{"compound": "O₁ on bare anatase TiO2(101)", "method": "transition-state theory on rev-vdW-DF2 with r²SCAN+rVV10's prefactor", "remark": "the same calculation in r2SCAN+rVV10 missed its lab check on barriers", "adatom hop rate per path along the second-easiest diffusion direction at 25 °C [s⁻¹]": 4.8e-10, "adatom hop rate per path along the second-easiest diffusion direction at 100 °C [s⁻¹]": 1.5e-05, "adatom hop rate per path along the second-easiest diffusion direction at 250 °C [s⁻¹]": 2.2, "adatom hop rate per path along the second-easiest diffusion direction at 400 °C [s⁻¹]": 1600}
{"compound": "gas-phase ion-pair formation e⁻ + WF5(SMe) → WF5⁻ + SMe⁺ (rearranged) + e⁻", "method": "PBE0-D3(BJ)//ωB97X-D3(BJ)", "remark": "not checked against measurements", "thermodynamic threshold (T = 0 K) [eV]": 8.10}
{"compound": "a single Os adatom on bare α-Al2O3(0001)", "method": "r²SCAN+rVV10", "remark": "this method missed its lab check on barriers; the search for paths was incomplete", "adatom migration barrier for hopping in the most favourable direction [eV]": 0.440}
{"compound": "initially bare NbN(100) after substitution of 1.3 N per nm², each by 3 F", "system": "0.78 nm² cell", "method": "r²SCAN+rVV10", "remark": "from a provisional projection", "mean F-Nb ICOHP for added F bonded to 1 Nb [eV]": -6.17, "avg. F-Nb bond order from ICOBI, added F on 1 Nb": 0.75}
{"compound": "gaseous BMe2(hfac)", "system": "name: (hexafluoroacetylacetonato)dimethylborane", "method": "G0W0@ωB97X-D3(BJ)//ωB97X-D3(BJ)", "remark": "not checked against measurements", "binding energy of occupied level 26 counted down from the HOMO, degenerate levels counted once [eV]": 25.4, "binding energy of occupied level 27 counted down from the HOMO, degenerate levels counted once [eV]": 26.5, "binding energy of occupied level 28 counted down from the HOMO, degenerate levels counted once [eV]": 33.6, "binding energy of occupied level 29 counted down from the HOMO, degenerate levels counted once [eV]": 34.3, "binding energy of occupied level 30 counted down from the HOMO, degenerate levels counted once [eV]": 38.8}
{"compound": "a single Mn adatom on bare NiSi(010), in the setting Pnma, whose b is the shortest axis", "method": "r²SCAN+rVV10", "remark": "this method missed its lab check on metal adatoms; the thin slab distorts; the surface is metastable, as it has a lower form", "adsorption energy referenced to the isolated gas-phase atom (negative if bound) [eV]": -3.929}
{"compound": "amorphous In-Ga-Zn oxide (In:Ga:Zn = 5:1:3)", "system": "O atom (bonded to 2 In and 2 Zn; 3.98 Å from the defect) at an O vacancy with one H 2.5 Å away (charge -1; as H on metal; the missing O was bonded to 2 In, 1 Ga and 1 Zn; the metals nearest to the vacant site are In at 1.8 Å, In at 1.9 Å, In at 2.7 Å, In at 3.3 Å and Ga at 3.6 Å)", "method": "r²SCAN", "remark": "not checked against measurements; a learned potential made the glass; it may ionize in a larger cell; metals trap two of the electrons, and in HSE06 such forms are almost never as stable as charge +1; without the cell's charged background, about 0.2 eV higher per unit of positive charge; with the core hole its sign may differ", "O 1s binding energy shift in the initial-state approximation, relative to the O mean in the pristine film [eV]": 0.07, "initial-state O 1s core-level shift (CLS) from the same atom's binding energy in the pristine structure [eV]": -0.29}
{"compound": "monoclinic HfO2", "space_group": "P21/c", "system": "Mg on Hf's site next to Nb on Hf's site, charge 0, spin 1/2, about C1 symmetry, nucleus: O with 3 Hf at 2.03 to 2.16 Å, 2.88 Å from the atom with the most spin", "method": "HSE", "remark": "this charge is never the stable one", "isotropic ¹⁷O HFCC [MHz]": -4.61, "uniaxial hyperfine constant b of the oxygen-17 nucleus (A∥ = a + 2b) [MHz]": -4.98, "¹⁷O CQ [MHz]": -0.96, "quadrupolar asymmetry parameter ηQ": 0.61, "Voronoi spin population of the atom [electrons]": 0.027, "integrated s spin density inside the atomic PAW sphere [electrons]": 0.001}
{"compound": "α-quartz SiO2(10-10) with 7.6 vicinal silanols per nm²", "system": "etch step (*O)Si(OH)3 + H2O(g) → *OH + Si(OH)4(g) (H2O breaking the last Si-O back bond, with a neighbouring group of the surface as the proton's relay; once the site has reacted with 2 H2O), 1.31 nm² cell", "method": "transition-state theory on rev-vdW-DF2//r²SCAN+rVV10", "remark": "r2SCAN+rVV10 missed its lab check on barriers", "log10(r/s⁻¹) for barrier crossing per vacant site from the gas at 1 Torr and 250 °C": -9.6, "log10(r/s⁻¹) for barrier crossing per vacant site from the gas at 1 Torr and 600 °C": -5.3, "log10 of the rate constant in s⁻¹ for reaction from the adsorbed state at 25 °C": -18.2, "log10 of the rate constant in s⁻¹ for reaction from the adsorbed state at 250 °C": -5.1, "log10 of the rate constant in s⁻¹ for reaction from the adsorbed state at 600 °C": 1.9}
{"compound": "fully H-passivated 4H-SiC(000-1) surface, with one H bonded to every outermost C atom", "system": "etch step (*Si)3CH + OH(g) → (*Si)3C• + H2O(g) (OH• taking H), 0.98 nm² cell", "method": "HSE06-D3(BJ)//r²SCAN+rVV10", "remark": "not checked against measurements; on the hexagonally stacked one of this polytype's two terraces", "E_rxn, isolated reactants to isolated products [eV]": -0.82, "energy of the adsorbed product state with respect to the separated reactants [eV]": -1.13, "E_des(product) [eV]": 0.31}
{"compound": "a-InGaZnO4 with 6.9 surface OH sites per nm²", "system": "band of the bend of OH bonded to two Zn (one mode per cell) at the reacting site before the step O-H* + SiH3(NiPr2) → O-SiH3* + HNiPr2, 1.2 nm² cell", "method": "GGA-PBEsol", "remark": "not checked against measurements; one small patch, and a learned potential made the glass; rough, from few k-points", "IR band intensity per simulation cell (sum over both field directions parallel to the surface) [km/mol]": 160}
{"compound": "bare AlN(10-10)", "system": "band of the antisymmetric N-C stretch of CH3 bonded to N (the highest in wavenumber of 3 such; one mode per cell) at the reacting site after the step Hf(NMe2)4 → Hf(NMe2)3* + NMe2*, 0.9 nm² cell", "method": "GGA-PBEsol", "remark": "not checked against measurements; the product may have lower forms; rough, from few k-points", "IR band intensity per simulation cell (sum over both field directions parallel to the surface) [km/mol]": 36}
{"compound": "gas-phase protolysis Co(EtCp)2 + HCl → Co(EtCp)Cl + EtCpH", "system": "EtCpH: 1-ethylcyclopentadiene", "method": "ωB97X-D3(BJ)", "Co-Cl bond length in the first product (bond formed by the reaction) [Å]": 2.13, "first-product Mayer bond order for the newly created Co–Cl bond": 1.01, "q_Hirshfeld(Co) in product 1 [e]": 0.31, "d(H–C) of the new bond in the second product [Å]": 1.11, "second-product Mayer bond order for the newly created H–C bond": 0.92}
{"compound": "polar orthorhombic Hf0.5Zr0.5O2(111) thin film (space group Pca2_1) with iridium (111) top and bottom electrodes shorted together", "system": "6 cation planes thick, ordered alloy, fcc Ir strained to fit the film, abrupt single-domain model, polarization counted from cubic fluorite, with 1/2 F added for each outermost cation at its top interface, polarized toward the top interface, at the interface that the polarization points away from", "method": "r²SCAN+rVV10", "remark": "not checked against measurements", "areal density of contacts between oxygen in the film and iridium in the electrode [per nm²]": 8.8, "shortest O(film)–Ir(electrode) distance [Å]": 1.98, "average O–Ir contact length (O in the film, Ir in the electrode) [Å]": 2.14, "areal density of contacts between hafnium in the film and iridium in the electrode [per nm²]": 15.5, "shortest Hf(film)–Ir(electrode) distance [Å]": 3.00, "average Hf–Ir contact length (Hf in the film, Ir in the electrode) [Å]": 3.45}
{"compound": "HfSiO4", "space_group": "I41/amd", "system": "La on Hf's site next to P on Si's site, in its lowest form at each charge", "method": "HSE", "remark": "not checked against measurements", "defect relaxation volume in charge state -2 at EF = E_VBM [Å3]": 23.1, "charge-state -2 relaxation volume, Fermi level pinned to the conduction band edge [Å3]": 15.2, "dE_f/dε_∥ ((001) biaxial strain, tension positive, charge state -2, EF = E_VBM) [meV/%]": -366, "strain derivative of the defect formation energy for uniaxial stress along [100] (tensile strain positive), charge state -2, EF at the VBM, minimum over defect orientations [meV/%]": -175, "upper limit over orientations of the formation energy vs. tensile strain slope, uniaxial stress along [100], charge -2, Fermi energy at the valence band edge [meV/%]": -174}
{"compound": "NiCl2 adsorbate on delta-Ni2Si(100) indexed with b < a < c, Ni termination, precovered with H at 11.5 nm⁻²", "system": "1.05 nm² cell", "method": "rev-vdW-DF2", "minimum bond length from adsorbed-species nickel to surface silicon [Å]": 2.39, "nearest-neighbour distance from adsorbate Ni to surface Ni [Å]": 2.42, "minimum bond length from adsorbed-species chlorine to surface nickel [Å]": 2.23, "longest intra-adsorbate Ni-Cl bond length [Å]": 2.20}
{"compound": "O interstitial near the amorphous HfO2/amorphous InGaZnO4 interface", "system": "0.7 Å into the amorphous InGaZnO4 from interface 1, bonded to 1 In + 1 O at charge +1, bonded to 1 Ga + 1 In + 1 Zn at charge -2", "method": "TASK", "remark": "one site in one model; includes a wider rearrangement of the stack; the defect moves or rebonds away from this site; not converged with the cell's size; its depth differs with its charge; the same calculation in HSE06 missed its lab check", "U_eff (q = -1) [eV]": -0.71}
{"compound": "reaction Ta(Cp)* + H* → Ta* + CpH* on N-terminated ε-TaN(10-11)", "method": "harmonic transition-state theory on r²SCAN+rVV10//rev-vdW-DF2", "remark": "the same calculation in rev-vdW-DF2 missed its lab check on barriers; only an estimate, as no saddle converged", "common logarithm of the rate constant of the forward reaction in s⁻¹ per site, at 200 °C and unit coverages": -34.8, "common logarithm of the rate constant of the forward reaction in s⁻¹ per site, at 300 °C and unit coverages": -26.3, "common logarithm of the rate constant of the forward reaction in s⁻¹ per site, at 400 °C and unit coverages": -20.2, "log₁₀(k_−1/s⁻¹), reverse step, per site with θ = 1 for each reacting adsorbate, T = 300 °C": -7.1}
{"compound": "Ge(110) with one F on each top Ge atom", "system": "etch step (*Ge)GeF3 + Cl2(g) → *GeCl + GeClF3(g) (Cl2 breaking the last Ge-Ge back bond; once the site has reacted with 2 F2), 1.36 nm² cell", "method": "r²SCAN+rVV10", "d(Ge–Cl) of the new bond in the product [Å]": 2.21}
{"compound": "non-crystalline In–Ga–Zn oxide with [In]:[Ga]:[Zn] = 1:4:1", "system": "O atom (bonded to 4 Ga; 2.59 Å from the defect) at an O vacancy holding two H (charge +2; as one H on metal and a hydroxyl; the missing O was bonded to 2 Ga and 1 Zn; nearest metals Ga at 1.8 Å, Ga at 1.9 Å, Zn at 2.6 Å, Ga at 2.9 Å and Ga at 3.7 Å)", "method": "r²SCAN", "remark": "such values missed their lab check; a learned potential made the glass; the sign means little, as η is near 1", "¹⁷O quadrupolar coupling constant C_Q [MHz]": 1.31, "ηQ": 0.97}
{"compound": "clean (110) facet of GaP", "system": "etch step *PH2 + *PH → *P + PH3(g) (PH3 forming from PH2 and a neighbouring PH; once the site has reacted with 3 HF), 1.25 nm² cell", "method": "RPBE//r²SCAN+rVV10", "remark": "not checked against measurements; the initial surface may have a lower form; the product's form varies between like surfaces", "reaction energy E_rxn with the separated products as the final state [eV]": 1.00, "reaction energy to the adsorbed products, before desorption [eV]": 0.31}
{"compound": "protonolysis reaction Al(CH3)I2(g) + HI(g) → AlI3(g) + CH4(g)", "method": "ωB97M-V//ωB97X-D3(BJ)", "remark": "this method missed its lab check on activation energies", "enthalpic barrier at 298 K from infinitely separated reactants along the singlet reaction path [kJ/mol]": 27.2}
{"compound": "F-43m ZnTe with [Al_Zn] = 1.1×10²¹ cm⁻³ (6.25% of Zn sites)", "system": "periodic array of neutral dopants, at the undoped r2SCAN+rVV10 lattice, no spin-orbit coupling", "method": "HSE06 on r²SCAN geometries", "remark": "not checked against measurements", "rigid-band Fermi level above the CBM of the pristine host at the same electron density [eV]": 0.731, "rigid-band density of states at the Fermi level of the undoped host at the same electron concentration [per eV per cm³]": 7.1e+21}
{"compound": "divanadium nitride (V2N)", "space_group": "P-31m", "system": "B hopping between interstitial positions", "method": "r²SCAN", "remark": "not checked against measurements; the lowest interstitial has a host atom off its site, which may take a high barrier to reach; in the undisturbed crystal it would dissolve less, bind to vacancies more strongly and perhaps move faster", "activation energy for migration in the (001) plane neglecting zero-point energy [eV]": 2.40, "ZPE-corrected diffusion barrier in the (001) plane [eV]": 2.37}